| Formula | Space group | System | Theory | Remark | Result |
|---|---|---|---|---|---|
| NbMoN2 | P-6m2 | neutral Nb vacancy, 48-atom cell | DFT (PBEsol) | - | density of states within about 0.4 eV of the Fermi level 0.463 states/eV per atom |
| BaTaO3 | Pm-3m | - | PW91 | - | density of states within about 0.4 eV of the Fermi level 0.232 states/eV per atom |
| WRuO4 | Cmmm | F substituting for O (next to 2 Ru and 1 W), under -2% of biaxial strain in the (010) plane ({110} on the underlying tetragonal axes), 1 in 16 | DFT (PBEsol) | - | density of states within about 0.4 eV of the Fermi level 0.447 states/eV per atom |
| monoclinic W2MoGeSi5 | Cm | V(Si)^× (next to 3 Ge, 1 Mo, 2 Si and 4 W), cell size N_atoms = 27 | DFT (PBEsol) | - | density of states within about 0.4 eV of the Fermi level 0.369 states/eV per atom |
| rhombohedral Hf2Ti3CN4 | R3m | - | DFT (PBE) | - | density of states within about 0.4 eV of the Fermi level 0.338 states/eV per atom |
| trigonal Ti3Mo3Al2C4 | P3m1 | V(Ti)^× (site 2 of 3), cell size N_atoms = 48 | DFT (PBE) | - | density of states within about 0.4 eV of the Fermi level 0.407 states/eV per atom |
| hexagonal LiCdSn | P63/mmc | Zn(Sn), doped with 16.7% zinc | DFT (PBE) | - | density of states within about 0.4 eV of the Fermi level 0.340 states/eV per atom |
| Si4CGe3 | R3m | In substituting for Si (next to 4 Ge), 25% In | DFT (PBEsol) | - | density of states within about 0.4 eV of the Fermi level 0.201 states/eV per atom |
| LaCo4Zn | P-6m2 | - | DFT (PBE) | - | density of states within about 0.4 eV of the Fermi level 1.161 states/eV per atom; spin polarisation near the Fermi level -59.79 %; largest spin moment on one atom 1.350 μB |
| vacancy-ordered double perovskite Rb2WCl6 | Fm-3m | - | DFT-LDA | - | density of states within about 0.4 eV of the Fermi level 0.738 states/eV per atom |
| cubic LiNiZn2 | Fm-3m | - | WC | - | density of states within about 0.4 eV of the Fermi level 0.373 states/eV per atom |
| trigonal MnZn5O6 | P3m1 | Ga(Zn) (site 4 of 5), doped with 6.67% gallium | DFT (PBE) | doubtful | density of states within about 0.4 eV of the Fermi level 0.064 states/eV per atom; spin polarisation near the Fermi level 37.45 % |
| tetragonal W2PtCuAl8 | P4/mmm | V(W)^× (next to 8 Al and 2 Pt), cell size N_atoms = 24 | r2SCAN meta-GGA | - | density of states within about 0.4 eV of the Fermi level 0.329 states/eV per atom |
| trigonal WSiC2 | P3m1 | Si(C)^× (next to 4 Si), cell size N_atoms = 32 | revTPSS | - | density of states within about 0.4 eV of the Fermi level 0.311 states/eV per atom |
| rhombohedral CuZn | R-3m | - | DFT (PBEsol) | - | density of states within about 0.4 eV of the Fermi level 0.274 states/eV per atom |
| trigonal WTaSe3Te | P3m1 | Sb(W), substituted fraction x = 1/4 | rev-vdW-DF2 | - | density of states within about 0.4 eV of the Fermi level 0.582 states/eV per atom |